{"compound": "Mg/Hf co-substituted wurtzite GaN with cation-site fractions of 16.7% Mg and 16.7% Hf", "system": "ε = +2% (biaxial), (0001) film, Ga32Mg8Hf8N48 SQS supercell, collective wurtzite-to-wurtzite inversion via the layered-hexagonal geometry", "method": "DFT (r2SCAN)", "remark": "the same calculation in r2SCAN+rVV10 missed its lab check; real films switch at far lower fields", "intrinsic coercive field for forward switching, from the steepest slope of the energy path [MV/cm]": 21.2, "intrinsic coercive field for backward switching, from the steepest slope of the energy path [MV/cm]": 21.3}
{"compound": "polar orthorhombic (Pca21) HfO2 with Ti on 12.5% of the cation sites", "system": "(111) film at 0% biaxial strain, one quasi-random Hf28Ti4O64 cell, uniform polarization reversal through the tetragonal structure", "method": "DFT (LDA)", "remark": "the same calculation in r2SCAN+rVV10 missed its lab check; the tetragonal structure is distorted; real films switch at far lower fields", "intrinsic coercive field for forward switching, from the steepest slope of the energy path [MV/cm]": 12.7, "intrinsic coercive field for backward switching, from the steepest slope of the energy path [MV/cm]": 17.8}
{"compound": "polar orthorhombic (Pca21) HfO2 with Pr on 12.5% of the cation sites and compensating vacancies on 3.12% of the O sites", "system": "stress-free, one quasi-random Hf28Pr4O62 cell, uniform polarization reversal with oxygen crossing the cation planes, through Pbcm", "method": "r2SCAN+rVV10", "remark": "this method missed its lab check; the polar phase is strongly distorted; includes an atom's hop to another site; real films switch at far lower fields", "intrinsic coercive field for forward switching, from the steepest slope of the energy path [MV/cm]": 17.1, "intrinsic coercive field for backward switching, from the steepest slope of the energy path [MV/cm]": 18.1}
{"compound": "o-Hf0.5Zr0.5O2 (Pca2₁, polar)", "system": "biaxially strained (+1%) (011) film, single Hf16Zr16O64 SQS, coherent polarization reversal through the tetragonal structure", "method": "DFT (LDA)", "remark": "the same calculation in r2SCAN+rVV10 missed its lab check; real films switch at far lower fields", "intrinsic coercive field for forward switching, from the steepest slope of the energy path [MV/cm]": 14.5, "intrinsic coercive field for backward switching, from the steepest slope of the energy path [MV/cm]": 14.5}